Calculated properties

- Mn3V2Ti (P4/mmm, #123): DFT (r2SCAN) (remark: doubtful) density of states within about 0.2 eV of the Fermi energy 0.605 states/eV per atom, spin polarization ratio near the Fermi energy -20.25 %, maximum local spin moment 2.773 μ_B
- SrSn2Bi (P4/mmm): DFT-PBEsol density of states within about 0.2 eV of the Fermi energy 0.573 states/eV per atom
- Y2GeS (R-3m): mBEEF density of states within about 0.2 eV of the Fermi energy 0.194 states/eV per atom, Fermi-surface average of vF 4.921 10⁵ m/s
- GaIr2Hf (I4/mmm, #139), (001) biaxial strain, ε = -0.8%: DFT (LDA) density of states within about 0.2 eV of the Fermi energy 0.245 states/eV per atom, Fermi-surface average of vF 8.572 10⁵ m/s, E(ε) − E(0) 2.239 meV per atom, mean in-plane stress (negative in compression) -2.622 GPa
- PdCuAl2 (Fm-3m): DFT (r2SCAN) density of states within about 0.2 eV of the Fermi energy 0.195 states/eV per atom, Fermi-surface average of vF 12.49 10⁵ m/s, intraband plasma frequency ωp (isotropic average) 7.666 eV, directionally averaged resistivity–mean free path product 10.38 10⁻¹⁶ Ω m²
- MoGeO2 (C2/m, #12), (010) biaxial strain, ε = -3%: DFT-PBEsol density of states within about 0.2 eV of the Fermi energy 0.344 states/eV per atom, Fermi-surface average of vF 6.133 10⁵ m/s, E(ε) − E(0) 22.52 meV per atom, mean in-plane stress (negative in compression) -11.70 GPa
- GaMg2 (P63/mmc, #194): DFT (LDA) density of states within about 0.2 eV of the Fermi energy 0.352 states/eV per atom
- InPd2Cu (Fm-3m, #225): optB88-vdW density of states within about 0.2 eV of the Fermi energy 0.405 states/eV per atom, Fermi-surface average of vF 8.231 10⁵ m/s
- WMo2 (Fmmm), on the lattice of NbMo2: vdW-DF2 density of states within about 0.2 eV of the Fermi energy 0.663 states/eV per atom, Fermi-surface average of vF 6.396 10⁵ m/s
- VTa5CN2 (P3m1, #156): DFT-PBEsol (remark: doubtful) density of states within about 0.2 eV of the Fermi energy 0.414 states/eV per atom
- Nb2AlC (R-3m), -1.5% biaxial strain in the (0001) plane: DFT-PBEsol density of states within about 0.2 eV of the Fermi energy 0.577 states/eV per atom, Fermi-surface average of vF 3.992 10⁵ m/s, E(ε) − E(0) 7.056 meV per atom, mean in-plane stress (negative in compression) -5.018 GPa
- Sc5SbP4 (Immm, #71): DFT-PBEsol density of states within about 0.2 eV of the Fermi energy 0.175 states/eV per atom, Hill shear modulus 56.18 GPa, VRH Young's modulus 140.9 GPa, isotropic Poisson ratio (VRH) 0.254, polycrystalline longitudinal sound velocity 6.489 km/s, aggregate shear-wave velocity VS 3.727 km/s
- Ti4C3N (P4/mmm, #123): HSE12 density of states within about 0.2 eV of the Fermi energy 0.172 states/eV per atom
- CuAg2SiSSe3 (Cm, #8), constrained to the Ag2CdSiSSe3 lattice: r²SCAN+SOC density of states within about 0.2 eV of the Fermi energy 0.750 states/eV per atom
- WGe2 (I4/mmm), -1% biaxial strain in the (001) plane: DFT (r2SCAN) density of states within about 0.2 eV of the Fermi energy 0.227 states/eV per atom, Fermi-surface average of vF 4.758 10⁵ m/s, E(ε) − E(0) 4.221 meV per atom, mean in-plane stress (negative in compression) -4.462 GPa
- Sn4CdTe5 (I4/mmm, #139): DFT-PBEsol density of states within about 0.2 eV of the Fermi energy 0.146 states/eV per atom, Hill shear modulus 26.02 GPa, VRH Young's modulus 66.17 GPa, C11 80.76 GPa, C12 48.55 GPa, C13 12.49 GPa